Calculated properties

Formula, Space group, System, Functional, Result
Si5CGe4, R3m, +3% uniaxial strain along [1-100], r²SCAN, a-axis length 3.851 angstrom; c lattice constant 46.38 angstrom; theoretical density 3.780 g/cm³; average nearest-neighbor distance 2.266 angstrom; shortest center-to-vertex distance in the C coordination polyhedron 2.014 angstrom; maximum first-shell C–neighbour separation r_max 2.409 angstrom
NbTa₂N₃, Cm, -, GGA-PBEsol, a-axis length 7.657 angstrom; b-axis lattice constant 2.929 angstrom; c lattice constant 5.827 angstrom; theoretical density 12.91 g/cm³; average nearest-neighbor distance 2.212 angstrom; β (conventional cell) 102.0 °